Calculated properties

scandium–barium neutral-atom pair in isolation, lowest-energy state found, with respect to the isolated atoms; scalar-relativistic LDA (remark: not checked against measurements); interatomic potential at 2 Å: 2.556 eV; interatomic potential at 2.2 Å: 0.417 eV; interatomic potential at 2.4 Å: -0.555 eV; interatomic potential at 2.6 Å: -0.987 eV
helium–barium neutral-atom pair in isolation, lowest-energy state found, with respect to the isolated atoms; scalar-relativistic MP2 (remark: not checked against measurements); interatomic potential at 2.4 Å: 0.527 eV; interatomic potential at 2.6 Å: 0.381 eV; interatomic potential at 2.8 Å: 0.288 eV; interatomic potential at 3 Å: 0.219 eV; interatomic potential at 3.25 Å: 0.152 eV; interatomic potential at 3.5 Å: 0.101 eV
helium–rhodium neutral-atom pair in isolation, lowest-energy state found, with respect to the isolated atoms; scalar-relativistic r2SCAN (remark: not checked against measurements); interatomic potential at 0.7 Å: 65.79 eV; interatomic potential at 0.8 Å: 39.42 eV; interatomic potential at 0.9 Å: 23.87 eV; interatomic potential at 1 Å: 14.43 eV; interatomic potential at 1.1 Å: 8.619 eV; interatomic potential at 1.2 Å: 5.100 eV
vanadium–cesium neutral-atom pair in isolation, lowest-energy state found, with respect to the isolated atoms; scalar-relativistic Hartree-Fock (remark: not checked against measurements); interatomic potential at 0.3 Å: 7989.1 eV; interatomic potential at 0.35 Å: 5410.2 eV; interatomic potential at 0.4 Å: 3822.1 eV; interatomic potential at 0.45 Å: 2775.9 eV; interatomic potential at 0.5 Å: 2024.9 eV; interatomic potential at 0.6 Å: 1108.7 eV
an isolated pair of neutral H and Ge atoms, lowest electronic state found, relative to the separate atoms; scalar-relativistic Hartree-Fock (remark: not checked against measurements); interatomic potential at 0.05 Å: 6268.9 eV; interatomic potential at 0.07 Å: 3936.6 eV; interatomic potential at 0.1 Å: 2314.6 eV; interatomic potential at 0.125 Å: 1621.3 eV; interatomic potential at 0.15 Å: 1187.2 eV; interatomic potential at 0.2 Å: 685.3 eV
ruthenium–iodine neutral-atom pair in isolation, lowest-energy state found, with respect to the isolated atoms; scalar-relativistic CCSD(T) (remark: not checked against measurements); interatomic potential at 0.35 Å: 8850.8 eV; interatomic potential at 0.4 Å: 6109.2 eV; interatomic potential at 0.45 Å: 4415.7 eV; interatomic potential at 0.5 Å: 3288.0 eV; interatomic potential at 0.6 Å: 1879.0 eV; interatomic potential at 0.7 Å: 1084.0 eV
scandium–molybdenum neutral-atom pair in isolation, lowest-energy state found, with respect to the isolated atoms; scalar-relativistic MP2 (remark: not checked against measurements; less sure, as one determinant describes the pair poorly); interatomic potential at 1.8 Å: -0.519 eV; interatomic potential at 2 Å: -0.586 eV
hydrogen–antimony neutral-atom pair in isolation, lowest-energy state found, with respect to the isolated atoms; scalar-relativistic Hartree-Fock (remark: not checked against measurements); interatomic potential at 0.25 Å: 676.8 eV; interatomic potential at 0.3 Å: 458.0 eV; interatomic potential at 0.35 Å: 317.3 eV; interatomic potential at 0.4 Å: 225.1 eV; interatomic potential at 0.45 Å: 163.7 eV; interatomic potential at 0.5 Å: 122.1 eV
manganese–lead neutral-atom pair in isolation, lowest-energy state found, with respect to the isolated atoms; scalar-relativistic Hartree-Fock (remark: not checked against measurements; lacks spin-orbit coupling, which matters here); interatomic potential at 1.6 Å: 19.99 eV; interatomic potential at 1.8 Å: 9.327 eV; interatomic potential at 2 Å: 4.065 eV; interatomic potential at 2.2 Å: 1.439 eV; interatomic potential at 2.4 Å: 0.155 eV
lutetium–tungsten neutral-atom pair in isolation, lowest-energy state found, with respect to the isolated atoms; scalar-relativistic r2SCAN (remark: not checked against measurements); interatomic potential at 0.4 Å: 9988.7 eV; interatomic potential at 0.45 Å: 6952.2 eV; interatomic potential at 0.5 Å: 4899.6 eV; interatomic potential at 0.6 Å: 2498.8 eV; interatomic potential at 0.7 Å: 1333.3 eV; interatomic potential at 0.8 Å: 750.1 eV
fluorine–aluminum neutral-atom pair in isolation, lowest-energy state found, with respect to the isolated atoms; scalar-relativistic ωB97M-V (remark: not checked against measurements); interatomic potential at 0.8 Å: 76.21 eV; interatomic potential at 0.9 Å: 41.39 eV; interatomic potential at 1 Å: 20.21 eV; interatomic potential at 1.1 Å: 7.782 eV; interatomic potential at 1.2 Å: 0.630 eV; interatomic potential at 1.3 Å: -3.387 eV
nitrogen–cadmium neutral-atom pair in isolation, lowest-energy state found, with respect to the isolated atoms; scalar-relativistic ωB97M-V (remark: not checked against measurements); interatomic potential at 1.6 Å: 3.224 eV; interatomic potential at 1.8 Å: 1.141 eV; interatomic potential at 2 Å: 0.189 eV; interatomic potential at 2.2 Å: -0.073 eV
sulfur–zirconium neutral-atom pair in isolation, lowest-energy state found, with respect to the isolated atoms; scalar-relativistic ωB97M-V (remark: not checked against measurements); interatomic potential at 0.5 Å: 1212.8 eV; interatomic potential at 0.6 Å: 691.3 eV; interatomic potential at 0.7 Å: 428.8 eV; interatomic potential at 0.8 Å: 277.9 eV; interatomic potential at 0.9 Å: 180.9 eV; interatomic potential at 1 Å: 116.9 eV
an isolated pair of neutral Y and Ru atoms, lowest electronic state found, relative to the separate atoms; scalar-relativistic CCSD(T) (remark: not checked against measurements); interatomic potential at 1 Å: 183.0 eV; interatomic potential at 1.1 Å: 109.4 eV; interatomic potential at 1.2 Å: 64.98 eV; interatomic potential at 1.3 Å: 37.57 eV; interatomic potential at 1.4 Å: 20.47 eV; interatomic potential at 1.5 Å: 9.879 eV
an isolated pair of neutral Na and Ar atoms, lowest electronic state found, relative to the separate atoms; scalar-relativistic MP2 (remark: not checked against measurements); interatomic potential at 1.5 Å: 10.33 eV; interatomic potential at 1.6 Å: 7.059 eV; interatomic potential at 1.8 Å: 3.290 eV; interatomic potential at 2 Å: 1.567 eV; interatomic potential at 2.2 Å: 0.788 eV; interatomic potential at 2.4 Å: 0.431 eV
neon–hafnium neutral-atom pair in isolation, lowest-energy state found, with respect to the isolated atoms; scalar-relativistic Hartree-Fock (remark: not checked against measurements; lacks spin-orbit coupling, which matters here); interatomic potential at 2.4 Å: 0.667 eV; interatomic potential at 2.6 Å: 0.460 eV; interatomic potential at 2.8 Å: 0.318 eV; interatomic potential at 3 Å: 0.217 eV; interatomic potential at 3.25 Å: 0.131 eV
krypton–gold neutral-atom pair in isolation, lowest-energy state found, with respect to the isolated atoms; scalar-relativistic r2SCAN (remark: not checked against measurements); interatomic potential at 0.35 Å: 9699.7 eV; interatomic potential at 0.4 Å: 6691.4 eV; interatomic potential at 0.45 Å: 4717.5 eV; interatomic potential at 0.5 Å: 3353.8 eV; interatomic potential at 0.6 Å: 1789.1 eV; interatomic potential at 0.7 Å: 1035.7 eV
beryllium–tungsten neutral-atom pair in isolation, lowest-energy state found, with respect to the isolated atoms; scalar-relativistic CCSD(T) (remark: not checked against measurements; lacks spin-orbit coupling, which matters here); interatomic potential at 2.2 Å: -1.119 eV
helium–rhenium neutral-atom pair in isolation, lowest-energy state found, with respect to the isolated atoms; scalar-relativistic PBE0 (remark: not checked against measurements; lacks spin-orbit coupling, which matters here); interatomic potential at 0.6 Å: 143.0 eV; interatomic potential at 0.7 Å: 84.37 eV; interatomic potential at 0.8 Å: 51.59 eV; interatomic potential at 0.9 Å: 32.22 eV; interatomic potential at 1 Å: 20.41 eV; interatomic potential at 1.1 Å: 12.98 eV
technetium–mercury neutral-atom pair in isolation, lowest-energy state found, with respect to the isolated atoms; scalar-relativistic r2SCAN (remark: not checked against measurements); interatomic potential at 0.9 Å: 441.7 eV; interatomic potential at 1 Å: 273.9 eV
manganese–bismuth neutral-atom pair in isolation, lowest-energy state found, with respect to the isolated atoms; scalar-relativistic r2SCAN (remark: not checked against measurements; lacks spin-orbit coupling, which matters here); interatomic potential at 1.6 Å: 16.15 eV; interatomic potential at 1.8 Å: 6.242 eV; interatomic potential at 2 Å: 1.575 eV; interatomic potential at 2.2 Å: -0.391 eV; interatomic potential at 2.4 Å: -1.078 eV
an isolated pair of neutral N and Os atoms, lowest electronic state found, relative to the separate atoms; scalar-relativistic r2SCAN (remark: not checked against measurements); interatomic potential at 0.5 Å: 794.7 eV; interatomic potential at 0.6 Å: 435.9 eV; interatomic potential at 0.7 Å: 240.9 eV
iron–mercury neutral-atom pair in isolation, lowest-energy state found, with respect to the isolated atoms; scalar-relativistic MP2 (remark: not checked against measurements; less sure, as one determinant describes the pair poorly); interatomic potential at 1.1 Å: 112.3 eV; interatomic potential at 1.4 Å: 33.90 eV; interatomic potential at 1.6 Å: 14.57 eV; interatomic potential at 2 Å: 2.778 eV; interatomic potential at 2.2 Å: 1.220 eV
beryllium–ruthenium neutral-atom pair in isolation, lowest-energy state found, with respect to the isolated atoms; scalar-relativistic CCSD(T) (remark: not checked against measurements); interatomic potential at 0.125 Å: 8158.4 eV; interatomic potential at 0.15 Å: 5899.6 eV; interatomic potential at 0.2 Å: 3461.3 eV; interatomic potential at 0.25 Å: 2245.5 eV; interatomic potential at 0.3 Å: 1510.8 eV; interatomic potential at 0.35 Å: 1034.9 eV
nickel–molybdenum neutral-atom pair in isolation, lowest-energy state found, with respect to the isolated atoms; scalar-relativistic r2SCAN (remark: not checked against measurements); interatomic potential at 1.2 Å: 38.81 eV; interatomic potential at 1.3 Å: 22.88 eV; interatomic potential at 1.4 Å: 13.14 eV; interatomic potential at 1.5 Å: 7.195 eV; interatomic potential at 1.6 Å: 3.575 eV; interatomic potential at 1.8 Å: 0.113 eV
rhenium–gold neutral-atom pair in isolation, lowest-energy state found, with respect to the isolated atoms; scalar-relativistic CCSD(T) (remark: not checked against measurements; lacks spin-orbit coupling, which matters here); interatomic potential at 1.1 Å: 199.8 eV; interatomic potential at 1.2 Å: 125.9 eV; interatomic potential at 1.3 Å: 80.17 eV; interatomic potential at 1.4 Å: 51.31 eV; interatomic potential at 1.5 Å: 33.13 eV; interatomic potential at 1.6 Å: 21.64 eV
an isolated pair of neutral Nb and In atoms, lowest electronic state found, relative to the separate atoms; scalar-relativistic CCSD(T) (remark: not checked against measurements); interatomic potential at 0.4 Å: 5541.0 eV; interatomic potential at 0.45 Å: 3941.7 eV; interatomic potential at 0.5 Å: 2905.0 eV; interatomic potential at 0.6 Å: 1676.2 eV; interatomic potential at 0.7 Å: 990.2 eV; interatomic potential at 0.8 Å: 584.3 eV
an isolated pair of neutral Be and Tl atoms, lowest electronic state found, relative to the separate atoms; scalar-relativistic CCSD(T) (remark: not checked against measurements; lacks spin-orbit coupling, which matters here); interatomic potential at 2.2 Å: -0.051 eV; interatomic potential at 2.4 Å: -0.328 eV
arsenic–silver neutral-atom pair in isolation, lowest-energy state found, with respect to the isolated atoms; scalar-relativistic Hartree-Fock (remark: not checked against measurements); interatomic potential at 0.3 Å: 9544.4 eV; interatomic potential at 0.4 Å: 4498.6 eV; interatomic potential at 0.45 Å: 3218.2 eV; interatomic potential at 0.5 Å: 2286.2 eV; interatomic potential at 0.6 Å: 1238.3 eV; interatomic potential at 0.7 Å: 731.5 eV
zinc–lutetium neutral-atom pair in isolation, lowest-energy state found, with respect to the isolated atoms; scalar-relativistic Hartree-Fock (remark: not checked against measurements); interatomic potential at 0.35 Å: 7563.9 eV; interatomic potential at 0.4 Å: 5076.9 eV; interatomic potential at 0.45 Å: 3534.9 eV; interatomic potential at 0.5 Å: 2531.1 eV; interatomic potential at 0.6 Å: 1358.3 eV; interatomic potential at 0.7 Å: 739.1 eV
gallium–technetium neutral-atom pair in isolation, lowest-energy state found, with respect to the isolated atoms; scalar-relativistic Hartree-Fock (remark: not checked against measurements); interatomic potential at 0.3 Å: 8443.8 eV; interatomic potential at 0.35 Å: 5681.2 eV; interatomic potential at 0.4 Å: 3929.7 eV; interatomic potential at 0.45 Å: 2822.6 eV; interatomic potential at 0.5 Å: 2081.1 eV; interatomic potential at 0.6 Å: 1090.1 eV
manganese–copper neutral-atom pair in isolation, lowest-energy state found, with respect to the isolated atoms; scalar-relativistic CCSD(T) (remark: not checked against measurements); interatomic potential at 1.6 Å: 4.841 eV; interatomic potential at 1.8 Å: 1.339 eV; interatomic potential at 2 Å: -0.218 eV; interatomic potential at 2.2 Å: -0.849 eV